First-principles data

Calculations on GeSb2Te4 (R3m) with r²SCAN+rVV10 yield a net moment of 0.0 μB per atom. Calculations on KTl(CN)4 (I4_1/a) with DD-RSH-CAM with spin-orbit coupling yield a theoretical band gap of 10.2 eV. Calculations on the (100) MgCdTe2 surface (P-4m2) with r2SCAN yield a surface energy of 0.3 J/m². With r2SCAN, we obtain for the (001) Ba3Ti2O7 surface (I4/mmm) an ionization potential of 3.4 eV. Calculations on the (102) surface of anatase-type ZrO2 (I41/amd) with r2SCAN yield a surface energy of 1.2 J/m². As measured, ZrO2 (monoclinic, P21/c) has a mean surface energy of 3.4 J/m² (surface enthalpy, anhydrous surface, averaged over facets, calorimetry on nanoparticles). Calculations on the (103) W2B surface (I4/mcm) with PBEsol yield a work function of 4.7 eV. With RPBE, we obtain for the (131) surface of Hf6C5O (C2/m) (remark: on (131), O next to Hf, H to C and Hf) a barrier to splitting adsorbed H2O in RPBE of 0.18 eV and a transition-state energy for splitting H2O in RPBE of -0.28 eV. Calculations on the (10-10) CaZn5 surface (P6/mmm) with r²SCAN+rVV10 yield a surface energy of 1.2 J/m². With HSE06, we obtain for Zn3Te2Se (Cc) a theoretical band gap of 2.2 eV. With the study of a defect in HSE06 (with r²SCAN's lattice and size correction), we obtain for Ce on Ba's site in Ba4ZrO6 (R-3c) a defect's donor level by HSE06, below the conduction-band bottom of 0.40 eV and a defect's deepest level by HSE06, from the nearer band edge of 2.28 eV. Calculations on ScNbNi6 (P6_3/mmc) with r2SCAN yield a bulk modulus of 201 GPa. With r²SCAN+rVV10, we obtain for the (101) surface of BaSn2P2 (P42mc) a surface energy of 0.7 J/m². With HSE06, we obtain for Ra2HoAsO6 (Fm-3m) (remark: 4f levels left out) a theoretical band gap of 4.8 eV. Calculations on Ag2ZnSiSe4 (Pc) with HSE06 yield a theoretical band gap of 2.1 eV. With r²SCAN+rVV10, we obtain for Sc4Bi3 (I-43d) a bulk modulus of 70 GPa. Calculations on Li24CuNb7O28 (P1) with r2SCAN yield a density of 3.71 g/cm³, an energy above competing phases of 109 meV/atom and a cohesive energy of 5.16 eV/atom. Calculations on the (20-21) surface of Rh3Sb2 (P-6m2) with r2SCAN yield a surface energy of 1.2 J/m². With PBEsol against the same mixture relaxed again, we obtain for Cu2GeTe3 (Imm2) (compare: mixture) an energy in PBEsol above the mixture of its competing phases of 17 meV per atom. With r2SCAN, we obtain for Zn2InAsTe2 (P3m1) a net moment of 0.0 μB per atom. With PBEsol, we obtain for the (132) Sc6TcPd5 surface (Cmmm) a surface energy of 1.5 J/m². With r²SCAN, against HSE06's band edges, we obtain for Sb on Se's site in Cu2MgSiSe3S (Cm) a defect's acceptor level, above the valence-band top of 1.27 eV and a defect's deepest level, from the nearer band edge of 0.95 eV. Calculations on PtHf12Sn3O32 (C2) with r2SCAN yield a volume of 12 Å³ per atom. Calculations on CuHgF4 (I4/mcm) (face: (0 0 1)) with a learned potential, on slabs that it relaxed and DFT didn't yield a mean surface energy of the equilibrium shape, from slabs that a learned potential relaxed and DFT didn't of 0.53 J/m², a share of the equilibrium shape on its main form of face, from slabs that a learned potential relaxed and DFT didn't of 39 %, a flatness of the equilibrium shape, from slabs that a learned potential relaxed and DFT didn't of 1, an elongation of the equilibrium shape, from slabs that a learned potential relaxed and DFT didn't of 1.25, a sphericity of the equilibrium shape, from slabs that a learned potential relaxed and DFT didn't of 0.94 and a share of the equilibrium shape on {001}, from slabs that a learned potential relaxed and DFT didn't of 0.00 %. Calculations on Ti6Ni7Ga16 (Fm-3m) with BEEF-vdW yield an energy of formation of -0.4 eV per atom. With r²SCAN+rVV10, we obtain for a neutral tellurium monovacancy in MgCd4Te5 (I-4m2) a change of the net moment by a vacancy of 0.00 μB. With the study of doping limits (r²SCAN+rVV10, against HSE06's band edges), we obtain for pyrite-type ZnSe2 (Pa-3) a n-type doping limit below the conduction-band bottom of 1.17 eV and a p-type doping limit above the valence-band top of -0.35 eV. With r2SCAN, we obtain for the (104) ThCu2Si2 surface (I4/mmm) a surface energy of 1.4 J/m². Calculations on the (010) BaGd2NiO5 surface (Immm) with r²SCAN+U+rVV10 yield a surface energy of 1.2 J/m². With r²SCAN+rVV10, we obtain for Hg2SbI (P-4m2) (no spin) a density of 7.24 g/cm³ and a cohesive energy of 1.51 eV/atom. With r2SCAN, we obtain for Sr3GaGe3 (C2/m) a density of 4.87 g/cm³, an energy above competing phases of 52 meV/atom, a cohesive energy of 3.47 eV/atom and a states at Fermi level of 0.23 per eV per atom. With HSE06, we obtain for Ba2GeAs2 (P2_1/c) a theoretical least direct gap of 1.17 eV and a theoretical band gap with spin-orbit coupling of 0.90 eV. With DD-RSH-CAM with spin-orbit coupling, we obtain for CaZn2Se3 (Cc) a theoretical band gap of 3.4 eV.